DFT results

- monoclinic HfO₂ (space group #14), zirconium–tungsten complex (Zr_Hf–W_Hf), charge +1, spin 1/2, about C1 symmetry, nucleus: Hf with 7 O at 2.03 to 2.24 Å, 3.3 Å from the atom with the most spin: HSE06 (remark: hardly checked against measurements for such a metal; the isotropic part lacks core polarization) principal ¹⁷⁷Hf hyperfine value (smallest in size) 8.98 MHz, principal ¹⁷⁷Hf hyperfine value (middle in size) 9.37 MHz, principal ¹⁷⁷Hf hyperfine value (largest in size) 10.6 MHz
- β-Si₃N₄, magnesium–hafnium complex (Mg_Si–Hf_Si), charge -1, spin 1/2, about Cs symmetry, nucleus: Hf with 5 N at 1.98 to 2.64 Å, part of the defect, 1.98 Å from the atom with the most spin: HSE06 (remark: the isotropic part lacks core polarization) principal ¹⁷⁷Hf hyperfine value (smallest in size) -11.6 MHz, principal ¹⁷⁷Hf hyperfine value (middle in size) -34.2 MHz, principal ¹⁷⁷Hf hyperfine value (largest in size) -34.6 MHz
- ordered Hf₀.₅Zr₀.₅O₂ (space group #7), vacancy–scandium complex (V_O–Sc_Hf), polar orthorhombic phase, Hf and Zr in alternate (001) planes, charge 0, spin 1/2, on the O site with 2 Hf and 1 Zr at a mean 2.11 Å, about C1 symmetry, nucleus: Hf with 6 O at 2.02 to 2.22 Å, 3.61 Å from the atom with the most spin: HSE06 (remark: the isotropic part lacks core polarization) principal ¹⁷⁷Hf hyperfine value (smallest in size) 51.3 MHz, principal ¹⁷⁷Hf hyperfine value (middle in size) 53.5 MHz, principal ¹⁷⁷Hf hyperfine value (largest in size) 76.6 MHz
- HfSiO4 (space group I41/amd), B on Si's site next to a vacancy of O, charge +2, spin 1/2, about Cs symmetry, nucleus: Hf with 8 O at 2.10 to 2.26 Å, 4.15 Å from the atom with the most spin, mean of 2 alike: HSE06 (remark: the isotropic part lacks core polarization) principal ¹⁷⁷Hf hyperfine value (smallest in size) -1.65 MHz, principal ¹⁷⁷Hf hyperfine value (middle in size) -1.71 MHz, principal ¹⁷⁷Hf hyperfine value (largest in size) -1.89 MHz